compound	space group	theory	lattice constant a [Å]	lattice constant c [Å]
ZnTe	P6₄22	PBEsol	4.266	9.575